{"compound": "BaAgZn2Ga", "space_group": "Imm2, #44", "system": "at 3 gigapascals", "method": "DFT-PBEsol", "remark": "without LO-TO splitting", "highest zone-center phonon [cm-1]": 193}
{"compound": "ZnAs", "space_group": "Pbca", "system": "at 8 GPa", "method": "DFT-PBEsol", "remark": "without LO-TO splitting", "highest zone-center phonon [cm-1]": 283}
{"compound": "Hf2Ta3Pt", "space_group": "R-3m, #166", "method": "DFT (r2SCAN)", "remark": "without LO-TO splitting", "highest zone-center phonon [cm-1]": 245}
{"compound": "ZrCdGa2", "space_group": "P4/mmm, #123", "method": "DFT (r2SCAN)", "remark": "without LO-TO splitting", "highest zone-center phonon [cm-1]": 213}
{"compound": "YGa3N4", "space_group": "I-42m, #121", "system": "constrained to the InGa3N4 lattice", "method": "DFT (r2SCAN)", "remark": "without LO-TO splitting", "highest zone-center phonon [cm-1]": 683}
{"compound": "Sr2IrH5", "space_group": "I4mm", "system": "+3.6% uniaxial strain along [001], other dimensions held", "method": "PBEsol+D3(BJ)", "remark": "without LO-TO splitting", "highest zone-center phonon [cm-1]": 1956}
{"compound": "Ba2CuAu", "space_group": "P6_3/mmc, #194", "system": "ε_[1-100] = -0.75%, uniaxial", "method": "CHGNet 0.3.0 (machine-learned potential)", "remark": "without LO-TO splitting", "highest zone-center phonon [cm-1]": 116}
{"compound": "AsF3", "space_group": "Ama2, #40", "method": "MACE-MPA-0+D3(BJ) (machine-learned potential)", "remark": "doubtful: it relaxed to a cell whose proportions differ from the given one's by over 8%; without LO-TO splitting", "highest zone-center phonon [cm-1]": 659}